With r2SCAN+rVV10, we obtain for a free-standing (101) film of 5 cation layers cut from tetragonal (P42/nmc) HfO2 (indexed on a 3.6 × 3.6 × 5.2 Å cell, with 1 HCl taken up on each face per 45 Å² cell) (remark: not checked against measurements) a percentage change from bulk in the separation of cation layers 1 and 2 (labelled from the surface inwards, mean of upper and lower faces) of -0.3 % and a percentage change from bulk in the separation of cation layers 2 and 3 (labelled from the surface inwards, mean of upper and lower faces) of 0.1 %.
Calculations on the reaction CO2* → CO* + O* on Al/Ni-terminated NiAl(110) precovered with 8.5 CO per nm² (surface cell area 0.94 nm²) with harmonic transition-state theory on RPBE//rev-vdW-DF2 (remark: the surface itself rearranges) yield a 300 °C reverse rate constant per site at unit coverages, log10(k/s⁻¹) of 1.1 and a log₁₀ of the reaction probability per gas-surface collision at 300 °C, without blocking by the layer of -20.1.
With r2SCAN on r2SCAN+rVV10 geometries, we obtain for a Cl atom (bonded to Al, and to Al of the surface; one of 3 alike) of intact adsorbed AlCl3 on bare α-Al2O3(0001) (coverage 0.73 per nm²) an atoms-in-molecules (AIM) charge on Cl in the ground state of -0.82 e, a final-state partial charge on Cl from Bader analysis, including the charge of the core hole of -0.01 e and a gain in QTAIM electron population of the adsorbate due to the core hole (exaggerates the charge transfer) of 0.17.
Calculations on a Zn atom (bonded to 3 O; to 4 O without the defect; 1.71 Å from the defect) at an O vacancy (charge 0; the missing O was bonded to 1 In and 2 Zn; nearest metals In at 1.7 Å, Zn at 1.7 Å, Zn at 2.9 Å, Ga at 3.1 Å and Ga at 3.3 Å) in low-density amorphous structure of InGaZnO4 at 5.24 grams per cubic centimetre with DFT (r2SCAN) (remark: such values missed their lab check; a learned potential made the glass) yield a ⁶⁷Zn quadrupolar coupling constant C_Q of 19.1 MHz and an electric-field-gradient (EFG) asymmetry η of 0.32.
With rev-vdW-DF2, we obtain for the reaction CH3C(C)(CH2)NH2* → CH3C(C)CH2* + NH2* on Mo/N-terminated β-Mo2N(001) (remark: not checked against measurements) a ΔE_r (each adsorbed species calculated separately) of -0.51 eV.
With hybrid DFT (HSE06), we obtain for Au at the Ga position in monoclinic Ga2O3 (ground-state configuration in each charge state) (remark: not checked against measurements) a charge-state transition level (2+/1+) referenced to the VBM of 1.39 eV, a pressure coefficient of ε(+2/+1) − E_V of 10 meV/GPa and a pressure coefficient of the (+2/+1) transition level relative to the conduction band, as depth below the CBM of 36 meV/GPa.
With transition-state theory on CCSD(T)//PBE0-D3(BJ), we obtain for the gas-phase reaction PH3 + NH3 → PH2(NH2) + H2 (remark: not checked against measurements; the barrier from the reactants' complex may be much higher) a base-10 logarithm of the per-molecule reaction rate in s⁻¹ at 200 °C and p(co-reactant) = 100 Pa of -26.8, a base-10 logarithm of the per-molecule reaction rate in s⁻¹ at 300 °C and p(co-reactant) = 100 Pa of -21.5 and a base-10 logarithm of the per-molecule reaction rate in s⁻¹ at 400 °C and p(co-reactant) = 100 Pa of -17.8.
With LAK on r2SCAN geometries, we obtain for an In atom (bonded to 5 O at 2.05 to 2.36 Å) in amorphous In-Zn oxide (In:Zn = 1:1) (defect-free, quenched sample 4) (remark: such values missed their lab check, which had only other elements; a learned potential made the glass) a quadrupole coupling constant C_Q of ¹¹⁵In of 270 MHz.
With RPBE//r2SCAN+rVV10, we obtain for the reaction Sn* + F* + Ga(NMe2)3(g) → Sn(NMe2)* + GaF(NMe2)2(g) at a top Sn atom (originally bonded to 6 F) on SnF4(001) (1.65 nm² cell) (remark: not checked against measurements) a reaction energy ΔE for taking up the ligand of -0.47 eV.
With r2SCAN on r2SCAN+rVV10 geometries, we obtain for a C atom (bonded to 2 H, and to 3 Ru of the surface) of intact adsorbed CH2 on Ru(0001) with one hcp-bound O atom per four top-layer Ru atoms (2×2 periodicity) (θ = 0.99 nm⁻²) an atoms-in-molecules (AIM) charge on C in the ground state of -0.44 e, a final-state partial charge on C from Bader analysis, including the charge of the core hole of -1.04 e and a gain in QTAIM electron population of the adsorbate due to the core hole (exaggerates the charge transfer) of 1.02.
With PBEsol on r2SCAN geometries, we obtain for an extra Zn atom in densified amorphous SiO2 (Fermi level at mid-gap) (remark: not checked against measurements; the glass is a bond-switching model; no lower charge was tried) a q of the most stable charge state of 0.00 e.
Calculations on the gas-phase dissociative ionization e⁻ + GeMe3(NC4H8) → GeMe3 + NC4H8⁺ (rearranged) + 2 e⁻ (ligand: pyrrolidino) with B2GP-PLYP-D3(BJ)//ωB97X-D3(BJ) (remark: not checked against measurements) yield a thermodynamic energy threshold E_thr at 0 K of 8.47 eV.
Calculations on the gas-phase dissociative ionization e⁻ + W(O)Me2 → WMe2 + O⁺ + 2 e⁻ with ωB97M-V//ωB97X-D3(BJ) (remark: not checked against measurements; a ground state's spin is unsure) yield a thermodynamic energy threshold E_thr at 0 K of 21.41 eV.
Calculations on gaseous V(NH2)3⁺ (cation of: triamidovanadium) with ωB97M-V//ωB97X-D3(BJ) yield a ground-state spin multiplicity (2S + 1) of 2.
With r2SCAN on r2SCAN+rVV10 geometries, we obtain for the reaction Si-H + H2O → Si-OH + H2 of one molecule with one Si-H bond in Si52N56H16 supercell representing Si-rich amorphous SiN:H with 13 at% H (H bound to 1 Si is displaced from Si with 1 H and 3 N ligands, at a single representative 1.48 Å bond) (remark: barely checked against measurements; the glass is a bond-switching model; probably about 0.2 eV too low, to judge by coupled cluster on molecules) a ΔE‡ (relative to the separated gas molecule and glass) of 1.47 eV and a barrier height from the molecule's lowest-energy configuration adjacent to the bond of 1.81 eV.
Calculations on a F interstitial defect in hexagonal BN with DD-RSH-CAM (remark: a lower state may be missing; this method missed its lab check) yield a charge-state transition level (1+/0) referenced to the VBM of 0.39 eV, a charge-state transition level (1+/0) under the CBM of 6.34 eV, a charge-state transition level (0/1-) referenced to the VBM of 1.55 eV and a charge-state transition level (0/1-) under the CBM of 5.18 eV.
With PBEsol (partly with r2SCAN force constants) + T-matrix and Boltzmann transport, we obtain for W at the Sn position in rutile O2Sn (space group P4_2/mnm) (defects of charge +2 at 1×10²⁰ cm⁻³, no scattering by free electrons or holes, mean over crystal directions) (remark: the same calculation in r2SCAN missed its lab check on dopants that give free carriers; the defect's scattering is probably a little low; the change in the bonds probably reaches beyond the atoms calculated) a κ_lat at 300 K with the defect modeled as a pure force-constant perturbation of 28.9 W/(m K).
With r2SCAN+rVV10, we obtain for one N2 molecule in organosilicate glass (SiCOH) with 25% of its bridges as Si-CH2-Si (Si32C16O48H32 model) (bottleneck ring of one model cell (7 Si, 1 C, 6 O), center-to-nearest-atom distance 1.53 Å in the undisturbed glass, minimum contact distance 2.38 Å (N···H)) (remark: not checked against measurements; the glass is a bond-switching model; the top is approximate, as no saddle converged) a permeation barrier (highest point on the lowest-barrier path through the glass, relative to the free gas) of 0.91 eV, a diffusion barrier (highest point on the lowest-barrier path through the glass, relative to the lowest-energy site) of 1.20 eV and a zero-point energy (ZPE) correction to the energy barrier for permeation of 0.05 eV.
Calculations on Cu at the Si position in zinc-blende Si0.5Ge0.5 (an ordered alloy, charge 0, spin 1/2, about Cs symmetry, nucleus: Si with 4 Ge at 2.40 to 2.41 Å, 5.99 Å from the atom with the most spin) with hybrid DFT (HSE06) (remark: not the lowest state that a search found; not HSE06's ground state; probably depends on the cell's size; a mean over unlike nuclei or directions; sensitive to the k-mesh; rough, as it's sensitive to the k-mesh; the isotropic part lacks core polarization) yield a ²⁹Si Fermi contact term of -21.2 MHz and a silicon-29 dipolar hyperfine coupling constant (A∥ − A_iso)/2 of -5.74 MHz.
With DD-PBE0, we obtain for interstitial F in amorphous In-Ga-Zn oxide (In:Ga:Zn = 5:1:6) (at a site where it rests at charge -1 as a fluoride ion, with F bonded to Zn at 1.98 Å, In at 2.14 Å, Zn at 2.29 Å, Fermi level at the conduction band minimum, against ½F2) (remark: a learned potential made the glass; not checked against measurements; one site in one model) a formation energy in charge state -1 of -3.76 eV.
With r2SCAN+rVV10, we obtain for the reaction Ru(tmm)(CO)3 → Ru(tmm)(CO)2* + CO (Ru(tmm)(CO)3 = tricarbonyl(trimethylenemethane)ruthenium) on TiN(111), with a full layer of O in the places of the next N, and H on one O in three (0.93 nm² cell) (remark: this method missed its lab check on barriers; a structure isn't fully relaxed; an approximate top, which may be no true saddle) an activation barrier from the adsorbed state of 1.82 eV and an energy of the transition state with respect to the separated reactants of 1.09 eV.
Calculations on the reaction Ru(dmbd)(CO)3 → Ru(dmbd)(CO)2* + CO* (Ru(dmbd)(CO)3 = tricarbonyl(2,3-dimethylbutadiene)ruthenium) at a full inhibitor layer of pyridine (bound by pyridine → C5H4N* + ½ H2; 4.7 per nm²), less one molecule per cell, on clean (111) surface of copper (at a gas pressure of 10 Pa, in a 1.48 nm² simulation cell) with transition-state theory on rev-vdW-DF2//r2SCAN+rVV10 (remark: not checked against measurements; an unconfirmed saddle; with estimated vibrations) yield an activation energy for reaction out of the adsorbed state from the Arrhenius equation at 250 °C of 2.18 eV, a log10 k_fwd (k_fwd in s⁻¹, adsorbed reactant) at 250 °C of -9.9, a log10 of the back-reaction rate constant in s⁻¹ at 250 °C of -1.4 and a log10 of the forward turnover frequency in s⁻¹ at 250 °C, neglecting the reverse reaction of -17.9.
Calculations on the band of the C-H stretch of CH2 bonded to C and N (the higher in wavenumber of 2 such; one mode per cell) at the reacting site after the step O-H* + Hf(NEtMe)4 → O-Hf(NEtMe)3* + HNEtMe on Si(100)-(2×1), with one OH and one H on each dimer, and every OH on the same side of the row (1.2 nm² cell) with rev-vdW-DF2 (remark: the product may have lower forms) yield a mean bond length ⟨r⟩ of the stretching bonds of 1.107 Å.
With PBE0-D3(BJ) on r2SCAN+rVV10 geometries, we obtain for the reaction Si-O + H2O → Si-OH + H-O of one molecule with one Si-O bond in amorphous SiOₓ with x = 1.75 (modelled as Si40O70) (at one 1.62 Å bond picked as typical, with the attacked Si bonded to 4 O, and the leaving O to 2 Si at an angle of 127° to the bond) (remark: the same calculation in r2SCAN+rVV10 missed its lab check on reaction energies; the glass is a bond-switching model) a ΔE_rxn (vs. free molecule + empty glass, negative = favourable) of 0.66 eV.